DFT results

* monoclinic K₂Ag₈MnAl₅F₂₈(010) [P2, monoclinic]: the study of adsorption in HSE06 (starting from r2SCAN+rVV10's structures) (remark: on one of two sides that nearly tie) CO adsorption energy (HSE06) -0.76 eV
* NiPd2Si6 [P-3m1], (0001) surface: the study of adsorption in HSE06 (starting from r2SCAN's structures) CO adsorption energy (HSE06) -0.60 eV
* α-Zn3P2 [P42/nmc], (101) surface: the study of adsorption in HSE06 (starting from r2SCAN's structures) CO adsorption energy (HSE06) -0.20 eV
* tetragonal CuZn₂AlS₄(110) [I-42m, tetragonal], slab: large: the study of adsorption in HSE06 (starting from r2SCAN's structures) CO adsorption energy (HSE06) -0.59 eV